DFT results

- gas-phase reaction Hf(MeCp)2(CH3)2 + cyclo[CH2SiH2CH2SiH2] → Hf(CH2SiH2CH2SiH2CH3)(MeCp)2(CH3), second reactant: a molecular model of a carbosilane ring of two Si; surface modeled: a low-k organosilicate: transition-state theory with Eckart tunneling on ωB97M-V//ωB97X-D3(BJ) (remark: not checked against measurements; another of the model's groups binds in the highest saddle, which may lie too low) log10 of the fraction of collisions leading to reaction at 100 °C (high-pressure limit) -29.9, log10 of the fraction of collisions leading to reaction at 200 °C (high-pressure limit) -25.3, log10 of the fraction of collisions leading to reaction at 300 °C (high-pressure limit) -22.3, log10 of the fraction of collisions leading to reaction at 400 °C (high-pressure limit) -20.2
- NH$_2$/NH-terminated β-Si$_3$N$_4$(0001) (6.0 NH$_2$ nm⁻², 6.0 NH nm⁻²), band of the Mo-N stretch of N bonded to Mo and Si (mixed with the twist of NH2 bonded to two Si; Si-N stretch of N bonded to Mo and Si; one mode per cell) at the reacting site before the step N-MoF5* + N2H4 → N-MoF4(NHNH2)* + HF (earlier: MoF6 binds at N-H and loses F as HF; one surface proton had also moved), lateral cell size 1.5 nm²: r2SCAN+rVV10 (remark: such values missed their lab check in r2SCAN+rVV10) harmonic vibrational wavenumber ν̃ 1105 cm^-1
- an isolated pair of neutral Mn and Rb atoms, lowest electronic state found, relative to the separate atoms: scalar-relativistic Hartree-Fock (remark: not checked against measurements) interatomic potential energy U(r) at r = 0.6 Å 877.1 eV, interatomic potential energy U(r) at r = 0.7 Å 522.5 eV, interatomic potential energy U(r) at r = 0.8 Å 316.0 eV, interatomic potential energy U(r) at r = 0.9 Å 195.5 eV, interatomic potential energy U(r) at r = 1 Å 127.0 eV, interatomic potential energy U(r) at r = 1.1 Å 84.49 eV
- gaseous IrCp(CO), name: carbonyl(cyclopentadienyl)iridium: B2GP-PLYP-D3(BJ)//ωB97X-D3(BJ) (remark: not checked against measurements; a ground state's spin is unsure) VIE 7.12 eV, adiabatic ionisation energy 6.89 eV, EA_vert 1.53 eV, EA_ad 1.81 eV
- hydroxylated monoclinic HfO2(-111), with 2.3 terminal OH and 2.3 bridging OH per nm², Hf atom (in C6H15HfN2; bonded to 2 N and C, and to 2 O of the surface) of the adsorbed product of the step O-Hf(NEtMe)3* → O-Hf(NEtMe)(NMeCHMe)* + HNEtMe (earlier: Hf(NEtMe)4 binds at O-H and loses NEtMe as HNEtMe), coverage 0.76 per nm²: HSE06 ΔSCF on r2SCAN+rVV10 geometries (remark: its lab check passed, but had no case like this; its calibration, in a metal, may not carry over; the product may have lower forms; less sure for a transition metal in a compound) Hf 4f7/2 BE (vs. E$_{vac}$ of the adsorbate-free surface, one-point calibration to experiment) 20.38 eV
- transformation of NH$_2$OH plus GeH$_2$(SiH$_3$)$_2$ into GeH$_2$(ONH$_2$)(SiH$_3$) plus SiH$_4$ under aqueous conditions, 1 M undissociated species in pure water, implicit solvent only: DLPNO-CCSD(T)/CBS//B3LYP-D4 plus ωB97M-V/SMD solvation (remark: checked against only a few measurements) Δ$_r$G(25 °C) 9.0 kJ/mol
- gas-phase ion-pair formation e⁻ + ZnCl(NMe2) → ZnCl⁻ + NMe2⁺ + e⁻: ωB97M-V//ωB97X-D3(BJ) (remark: not checked against measurements; unsure, as CCSD(T) disagrees; a ground state's spin is unsure; the ion is taken intact, though it has a lower isomer) thermochemical reaction threshold ΔE(0 K) 9.48 eV
- TlCu$_4$Se$_3$ (P4/mmm), r2SCAN-optimized geometry: r2SCAN with spin–orbit coupling + Boltzmann transport with a constant mean free path (remark: not checked against measurements) transverse orbital magnetoresistance ratio averaged over three axes for field times mean free path of 100 T nm 1.4 %, transverse orbital magnetoresistance ratio averaged over three axes for field times mean free path of 1000 T nm 57 %, relative resistivity change from orbital motion in a longitudinal magnetic field, averaged over three axes at Bℓ = 100 T nm 0.73 %, relative resistivity change from orbital motion in a longitudinal magnetic field, averaged over three axes at Bℓ = 1000 T nm 26 %
- cyclo[C(CHCH$_3$)CCCHCH]* -> cyclo[C(CHCH$_2$)CCCHCH]* + H* on Si-terminated NiSi$_2$(111): r2SCAN+rVV10//rev-vdW-DF2 (remark: not checked against measurements) Δ$_r$E for separately adsorbed species 0.19 eV
- amorphous In-Zn oxide (In:Zn = 1:3), Zn atom (with a share of the trapped electrons; neighbours O at 1.94, 2.06 and 2.33 Å; nearest metal Zn at 2.44 Å; 2.71 Å from the defect) at interstitial H (charge -1; as a hydroxyl; nearest metals Zn at 2.2 Å, Zn at 2.4 Å, Zn at 2.4 Å, In at 2.6 Å and Zn at 2.7 Å): HSE06 ΔSCF on r2SCAN geometries (remark: not checked against measurements; a learned potential made the glass; it may ionize in a larger cell; metals trap two of the electrons, and in HSE06 such forms are almost never as stable as charge +1; includes a lasting rearrangement of the glass; without the cell's charged background, about 0.2 eV higher per unit of positive charge) Zn 2p BE shift vs. mean Zn BE of the defect-free film 0.07 eV
- clean Si(001)-(2×1), reaction NH3(g) → NH2* + H* (dissociative adsorption; NH2 goes to the Si atom and H to the Ge atom) at neighbouring atoms of two dimers in one row (bare Si and bare Ge), 2.36 nm² slab cell: r2SCAN+rVV10 (remark: the adsorbed state is at another site) difference in zero-point energy between the transition state and the adsorbed state -0.20 eV, zero-point energy correction to the adsorption energy before reaction 0.15 eV
- ScNiGa$_2$ (Cmcm), relaxed using the r2SCAN functional, a the shortest axis and b the longest: HSE06 + Boltzmann transport with a constant mean free path (remark: the same calculation in r2SCAN missed its lab check) normal Hall coefficient at 295 K (low field along a, negative for n-type conduction) 1.58 ×10⁻¹⁰ m³/C, ordinary Hall coefficient R$_0$ at 295 K in a weak field parallel to b (negative for electron-like carriers) 6.73 ×10⁻¹⁰ m³/C, ordinary Hall resistivity per unit field ρ$_H$/B at 295 K for weak B along c (negative for electron-like conduction) 2.59 ×10⁻¹⁰ m³/C, direction-averaged initial slope dρ_H/dB of the ordinary Hall resistivity at 295 K (negative if electron-like) 3.63 ×10⁻¹⁰ m³/C
- fluorinated β-Ga$_2$O$_3$(010) with 11.6 F/nm², reaction Ga(hfac)2* + F* → Ga vacancy + GaF(hfac)2(g) at a top Ga atom (originally bonded to 3 F and 2 O), lateral cell area of 1.37 nm²: HSE06-D3(BJ)//r2SCAN+rVV10 (remark: not checked against measurements; a state may be metastable; the surface is metastable, as it has a lower form) energy cost of releasing the etch product from the surface into the gas phase 3.38 eV
- α-quartz SiO$_2$, P–B complex ($\mathrm{P_{Si}}$–$\mathrm{B_{Si}}$), charge +1, spin 1/2, about C1 symmetry, nucleus: B with 4 O at 1.39 to 1.51 Å, part of the defect, 1.47 Å from the atom with the most spin: PBEsol on HSE06 geometries a$_{iso}$(¹¹B) -14.1 MHz, b(¹¹B) (A∥ = a + 2b) -2.05 MHz, ¹¹B nuclear quadrupole coupling eQV_zz/h -0.98 MHz, net spin within the atom's Voronoi cell -0.011 electrons
- one O atom on free-standing monolayer h-BN with a single B vacancy: RPBE-D3(0) on r2SCAN+rVV10 geometries (remark: r2SCAN+rVV10 missed the one such barrier measured; a lower path may be missing; partly strain, at r2SCAN+rVV10's lattice constant) saddle-point energy for passage through the sheet relative to the isolated atom -4.67 eV, energy relative to ½ O2 (at the transition state for passing through) -1.79 eV, energy relative to an adatom on the pristine sheet (at the transition state for passing through) -3.06 eV
- gaseous Mo(CO)4(SMe2)⁻, anion of: tetracarbonyl(dimethyl sulfide)molybdenum: ωB97M-V//ωB97X-D3(BJ) GS spin multiplicity 2
- Pd (Fm$\bar{3}$m), interstitial S ($\mathrm{S_{i}}$) diffusion: RPBE on rescaled r2SCAN geometries (remark: not checked against measurements; run without spin, though r2SCAN would give the crystal moments) classical energy barrier to three-dimensional migration (no ZPE) 1.03 eV, energy barrier to diffusion in 3D with zero-point vibrational energy from r2SCAN 1.01 eV
- the gas-phase oxidative addition Ru(PhEt) + H2 → RuH2(PhEt), PhEt: ethylbenzene: PW6B95-D3(BJ) on a saddle from the learned potential OrbMol-v2 (remark: not checked against measurements; DFT didn't confirm this saddle) transition-state electronic energy relative to the separated reactants (triplet path, step 1 of 2) -13.5 kJ/mol
- In-Ga-Zn oxide (amorphous, 2:1:2 metal atomic ratio), In atom (bonded to 4 O; to 5 O without the defect; 2.44 Å from the defect) at an O vacancy (charge +2; the missing O was bonded to 2 In, 1 Ga and 1 Zn; nearest metals Ga at 2.1 Å, Zn at 2.4 Å, In at 2.4 Å, In at 2.6 Å and Ga at 3.2 Å): r2SCAN (remark: not checked against measurements; a learned potential made the glass; without the cell's charged background, about 0.2 eV higher per unit of positive charge; with the core hole its sign may differ) initial-state chemical shift of the In 1s binding energy from its mean in the defect-free film 0.58 eV, initial-state contribution to the In 1s binding energy shift, referenced to the same atom with no defect present 0.49 eV
- decomposition of chemisorbed or physisorbed SiI$_4$ to surface-bound SiI$_3$ and I on Co/Si-terminated CoSi(100): RPBE//rev-vdW-DF2 (remark: further bonds break past the saddle) TS energy vs. gas-phase reactant -1.43 eV
- hydroxylated bixbyite Y$_2$O$_3$(111) (3.1 bridging OH per nm²) with adsorbed NH$_2$, molecularly adsorbed at 0.52 per nm²: rev-vdW-DF2//r2SCAN+rVV10 (remark: not checked against measurements) adsorption energy, defined as E(adsorbate/surface) − E(surface) − E(free adsorbate) -0.91 eV
- hydroxylated monoclinic ZrO2(-111), with 4.5 bridging OH per nm², carrying the product of O-H* + RuCp2 → O-Ru(C5H5)* + CpH, H2 adsorbed, 1.33 nm² slab cell, gas phase at 10 Pa: transition-state theory on optB88-vdW//r2SCAN+rVV10 (remark: not checked against measurements; the precursor's own reaction is doubtful) common logarithm of the fraction of sites occupied by the intact molecule at equilibrium at 250 °C, disregarding reactions -8.6
- HfZrO4 (P-1), As on Hf's site, an ordered alloy: r2SCAN with HSE06 band edges (remark: such peaks were too low in GaN; this method missed its lab check on levels) peak emission energy E$_{em}$ for electron capture at charge +1 (if radiative) 0.94 eV
- a-Al$_2$O$_3$ (7.2 OH/nm²), Mo(CO)6 adsorbed on a full inhibitor layer of acetic acid (bound by AcOH + OH* → C2H3O2* + H2O; 5.4 per nm²), less one molecule per cell,, 1.11 nm² slab cell, gas phase at 10 Pa: transition-state theory on r2SCAN+rVV10 (remark: not checked against measurements; one patch of a glass that a learned potential made; the reference layer relaxed to a lower form; the slab has a lower form; with estimated vibrations) common logarithm of the fraction of sites occupied by the intact molecule at equilibrium at 250 °C, disregarding reactions -6.2